We ran PBE on a sheet of WMoS2Se2 (Cm) (1 layer) and found that its E_vac − E_VBM is 5.43 eV.

When Te_S (next to 3 Ta) in TaMoS₄ (P6̄m2) (1 out of 16) is calculated with optB86b-vdW (remark: doubtful: it includes the strain energy of another functional's geometry), the substitution energy E_sub is 1.62 eV.

When Mg5AlZn2 (Amm2) is calculated with PBE, the electronic density of states near the Fermi level (within about 0.4 eV) is 0.366 states/eV per atom and the ω_max(Γ) of the simulation cell is 294.2 cm⁻¹.

We ran PBEsol on a (001)-oriented film of Cu₂Sb (dicopper antimonide) (thickness ≈ 12 Å, Ge substituted for the outermost Sb) and found that its calculated band gap is 0.00 eV.